DFT results

Compound  Case  Method  Remark  Energy of the molecule beside the bond before it reacts (relative to the free gas and the empty glass) [eV]
hydrogenated amorphous silicon carbonitride (SiCN:H) with 39% H (modelled as Si36N22C28H54)  reaction Si-H + HF → Si-F + H2 of one molecule with one Si-H bond, at one 1.5 Å bond picked for a low product, with the attacked Si bonded to 1 H, 2 N and 1 C, and the leaving H to 1 Si  PBE0-D3(BJ) on r²SCAN+rVV10 geometries  not checked against measurements; the glass is a bond-switching model  -0.36
amorphous SiO2  reaction Si-O + HBr → Si-Br + H-O of one molecule with one Si-O bond, at one 1.62 Å bond picked as typical, with the attacked Si bonded to 4 O, and the leaving O to 2 Si at an angle of 128° to the bond  r²SCAN+rVV10  not checked against measurements; a learned potential made the glass  0.62
fluorosilicate glass (SiOF) with 7% F (modelled as Si36F8O68)  reaction Si-O + H2O → Si-OH + H-O of one molecule with one Si-O bond, at one 1.62 Å bond picked as typical, with the attacked Si bonded to 4 O, and the leaving O to 2 Si at an angle of 135° to the bond  r²SCAN+rVV10  not checked against measurements; the glass is a bond-switching model  -0.48
Si32C16O48H32 model of organosilicate glass (SiCOH) in which one bridge in four is CH2  reaction Si-C + HCl → Si-Cl + H-C of one molecule with one Si-C bond, attack at the Si of one SiO3C1 unit, 1.84 Å bond taken as typical, leaving C attached to 2 H and 2 Si at 105°, 106° and 132° to this bond  PBE0-D3(BJ) on r²SCAN+rVV10 geometries  not checked against measurements; the glass is a bond-switching model  -0.39
OSG (SiCOH) with two methyl groups per three Si atoms (modeled as Si27C18O45H54)  reaction Si-CH3 + HBr → Si-Br + CH4 of one molecule with one Si-CH3 bond, attack at the Si of one SiO3C1 unit, 1.83 Å bond taken as typical, leaving C attached to 3 H and 1 Si at 109°, 110° and 113° to this bond  r²SCAN+rVV10  not checked against measurements; the glass is a bond-switching model  -0.44
non-crystalline SiC hydrogenated to 42 at.% H (cell formula Si40C44H60)  reaction Si-CH3 + NH3 → Si-NH2 + CH4 of one molecule with one Si-CH3 bond, a single bond of length 1.85 Å selected for low TS energy, target Si bound to 4 C, departing C bound to 3 H plus 1 Si at 105°, 111° and 116° from the bond  r²SCAN on r²SCAN+rVV10 geometries  not checked against measurements; the glass is a bond-switching model  0.05
P2O5-SiO2 glass with an atomic ratio Si:P of 8:1 (model composition Si32P4O74)  reaction Si-O + HCl → Si-Cl + H-O of one molecule with one Si-O bond, one bond selected for low ETS, r = 1.63 Å, CN(attacked Si) = 4 O, CN(leaving O) = 2 Si, θ(Si–O–Si) = 127°  r²SCAN+rVV10  not checked against measurements; the glass is a bond-switching model  -0.37
amorphous silicon nitride with 20 at.% incorporated H (SiN:H, simulated as Si44N62H26)  reaction Si-H + HBr → Si-Br + H2 of one molecule with one Si-H bond, single representative site, d(Si–H) = 1.48 Å, attacked Si coordination: 1 H + 3 N, leaving H coordination: 1 Si  r²SCAN+rVV10  not checked against measurements; the glass is a bond-switching model  0.38